Simulation summary

formula & space group & case & method & computed band gap Eg [eV] \\
\hline
Sn2C3 & I-4m2 & - & PBEsol & 0.00 \\
W2VC2Si & No. 8 & - & HSE06 & 0.00 \\
CaMg2Sb2 & No. 164 & - & sX-LDA & 1.09 \\
Zn3CdSSe2Te & No. 1 & +1.6% strain applied along the [001] axis & OFR2 & 1.10 \\